compound	space group	case	functional	result
Br$_{4}$Cl$_{2}$Cs$_{2}$Ti	I4/mmm	-	GGA-PBEsol	second-order elastic constant C$_{33}$ 18.02 GPa; second-order elastic constant C$_{44}$ 7.61 GPa; VRH Poisson's ratio 0.270; aggregate compressional wave velocity V$_{P}$ 2.189 km s⁻¹; isotropic aggregate V$_{S}$ 1.230 km s⁻¹; Debye temperature from elastic constants 128.1 K
marcasite-type ruthenium dinitride	-	under 6 GPa pressure	HSE06	lowest ω$_{opt}$(Γ) (< 0 if imaginary) 166.2 cm⁻¹
GeMgO$_{8}$Sb$_{2}$	C2/m	-	GGA-PBEsol	formation energy -1.51 eV/atom
OS$_{8}$W$_{3}$	Cmmm	under 4 GPa pressure	r²SCAN	a-axis lattice constant 8.951 Å; b-axis lattice constant 15.44 Å; lattice parameter c 4.368 Å; crystal density 4.532 g/cc; avg. NN distance r$_{NN}$ 2.244 Å; shortest O–neighbor distance in the first coordination shell 2.184 Å
ClCsO$_{6}$Ti	P312	(0001)-plane biaxial strain: -2.4%	GGA-PBEsol	strain energy per atom 13.73 meV per atom; avg. in-plane stress (+ = tension) -6.189 GPa
RbYS2	R3m	-	HSE06+BSE	E$_{b}$ (lowest direct exciton) 0.640 eV; spectral position of the lowest-energy bright exciton 3.464 eV; n(589 nm) with excitonic effects 2.400
Sr4GeS5	I4	-	HSE06	V/N 26.5 Å3/atom
Ga$_{2}$S$_{2}$Te$_{2}$Zn	P1	-	PBEsol+U	V/N 24.9 Å3/atom
NbO (niobium(II) oxide)	Pm$\bar{3}$m	uniaxial strain ∥ [111]: -0.5%	LDA	DOS near E$_{F}$ (about ±0.2 eV) 0.394 states/eV per atom; strain energy per atom 0.304 meV per atom; uniaxial stress σ (positive in tension) -1.488 GPa
B2 HfNi	Pm$\bar{3}$m	-	GGA-PBEsol	DOS near E$_{F}$ (about ±0.2 eV) 0.887 states/eV per atom; average band velocity magnitude at E$_{F}$ 4.895 10⁵ m/s; ħω_p (directional average) 6.177 eV; ρ$_{0λ}$ averaged over transport directions 6.744 10⁻¹⁶ Ω m²
CoN (cobalt mononitride)	F$\bar{4}$3m	-	LDA	V/N 9.1 Å3/atom
ordered Cd$_{0.75}$Hg$_{0.25}$S$_{0.5}$Te$_{0.5}$	P3m1	uniaxial strain ∥ [0001]: +1%	Stillinger-Weber (force field)	V/N 29.2 Å3/atom
AuCaSiZn$_{2}$	I4mm	uniaxial strain ∥ [100]: -3.6%	r²SCAN	lowest ω$_{opt}$(Γ) (< 0 if imaginary) 90.98 cm⁻¹
InPO2	R-3m	-	LDA	V/N 13.6 Å3/atom
Na$_{2}$S$_{2}$Se$_{2}$SnZr	P2/m	-	r²SCAN	highest Γ-point phonon frequency of the simulation cell 268.8 cm⁻¹; mixing energy relative to Na$_{2}$SnZrSe$_{4}$ and Na$_{2}$SnZrS$_{4}$ in the P2/m structure 13.09 meV per atom
AlMgSi$_{2}$Y	P3m1	-	GGA-PBEsol	V/N 20.8 Å3/atom